HfPdAgGa [F-43m] by MACE-MPA-0 (machine-learned potential) => volume 17.2 Å³/atom
A15 Mo3Sn [Pm-3n], biaxially strained by -2% in the (001) plane by LDA (VWN) => density of states within about 0.2 eV of the Fermi level 0.599 states/eV per atom
ZrPbO4 [I-4m2] by DFT-PBEsol (remark: doubtful: the cell and its end members may not have kept one structure) => energy of mixing from PbO2 and ZrO2 in the I41/amd structure 24.60 meV/atom
ScZn2SbO6 [R3], +3.6% [0001] uniaxial strain by r2SCAN+D3(BJ)-ATM => energy relative to the unstrained cell 9.115 meV/atom, uniaxial stress, positive in tension 7.435 GPa
In2B2AsSb3 [Pmm2] by PET-OMAD-S (machine-learned potential) => volume 23.8 Å³/atom
ordered Cd0.25Zn0.75S0.25Se0.75 [P3m1], at the lattice parameters of MgZn3SSe3 by DFT-HSE06 => calculated band gap 1.99 eV
Ti2WNi [Fm-3m] by MACE-MPA-0 (machine-learned potential) => shear modulus (Hill average) 60.58 GPa, Young's modulus (Hill average) 163.2 GPa, elastic constant C11 261.7 GPa, elastic constant C12 135.5 GPa, elastic constant C44 58.97 GPa, Poisson's ratio (Hill average) 0.347
Hf2InO [R3m] by DFT-HSE06 => calculated band gap 0.00 eV